tetragonal (P42/nmc) HfO2 with Zr on 50% of the cation sites, with the dopants filling adjacent cation planes in turn, normal to the polar phase's a axis, stress-free, Hf16Zr16O64 cell | r2SCAN+rVV10 | mean net Bader charge of Zr 2.70 e | mean net Bader charge of Hf 2.74 e | mean net Bader charge of O -1.36 e
ZrO2 in the polar orthorhombic Pca2_1 phase, in-plane cell vectors of the polar phase's (111) plane scaled by +3% biaxial strain, own orientation of lowest energy | r2SCAN+rVV10 | mean net Bader charge of Zr 2.69 e | mean net Bader charge of O -1.35 e
monoclinic (P21/c) ZrO2 with uncompensated vacancies on 6.25% of the O sites, stress-free, Zr32O60 cell | r2SCAN+rVV10 | mean net Bader charge of Zr 2.53 e | mean net Bader charge of O -1.35 e
non-polar orthorhombic (Pbcn) HfO2 with Zr on 25% of the cation sites, with the dopants filling adjacent cation planes in turn, normal to the polar phase's a axis, stress-free, Hf24Zr8O64 cell | r2SCAN+rVV10 | mean net Bader charge of Zr 2.71 e | mean net Bader charge of Hf 2.74 e | mean net Bader charge of O -1.37 e
polar orthorhombic (Pca21) ZrO2 with uncompensated vacancies on 3.12% of the O sites, stress-free, Zr32O62 cell | r2SCAN+rVV10 | mean net Bader charge of Zr 2.61 e | mean net Bader charge of O -1.35 e
polar orthorhombic (Pca21) ZrO2 with S on 3.12% of the anion sites, σ = 0, Zr32O62S2 supercell | r2SCAN+rVV10 | mean net Bader charge of Zr 2.67 e | mean net Bader charge of O -1.34 e | mean net Bader charge of S -1.13 e
Zr-doped monoclinic (P21/c) HfO2 with 75% of the cation sites substituted, the dopants filling adjacent cation planes in turn, normal to the polar phase's c axis, σ = 0, Zr24Hf8O64 supercell | r2SCAN+rVV10 | mean net Bader charge of Zr 2.68 e | mean net Bader charge of Hf 2.72 e | mean net Bader charge of O -1.35 e
tetragonal (P42/nmc) ZrO2 with Se on 1.56% of the anion sites, σ = 0, Zr32O63Se supercell | r2SCAN+rVV10 (remark: the tetragonal cell is distorted, and is tetragonal only on average) | mean net Bader charge of Zr 2.68 e | mean net Bader charge of O -1.35 e | mean net Bader charge of Se -1.05 e
monoclinic (P21/c) ZrO2 with N on 3.12% of the anion sites and compensating vacancies on 1.56% of the O sites, clamped to the polar phase's (111) plane at -2% biaxial strain, in its own lowest orientation, Zr32O61N2 cell | r2SCAN+rVV10 (remark: the monoclinic phase is strongly distorted) | mean net Bader charge of Zr 2.67 e | mean net Bader charge of N -1.70 e | mean net Bader charge of O -1.35 e
polar orthorhombic (Pca21) ZrO2 with N on 3.12% of the anion sites and H on 3.12% of the anion sites, σ = 0, Zr32O60N2H2 supercell | r2SCAN+rVV10 | mean net Bader charge of Zr 2.67 e | mean net Bader charge of O -1.35 e | mean net Bader charge of N -1.68 e | mean net Bader charge of H -0.65 e
B1-phase AlN with Zr occupying 6.25% of the cation sites and 2.08% of the cation sites vacant for charge compensation, stress-free, Al44Zr3N48 SQS supercell, one configuration | r2SCAN+rVV10 | mean net Bader charge of Zr 2.37 e | mean net Bader charge of Al 2.54 e | mean net Bader charge of N -2.48 e
polar orthorhombic ZrO2 (S.G. 29, Pca21), 1.56% O site vacancies, uncompensated, epitaxial (001) film, in-plane biaxial strain of -2%, Zr32O63 supercell | r2SCAN+rVV10 | mean net Bader charge of Zr 2.65 e | mean net Bader charge of O -1.34 e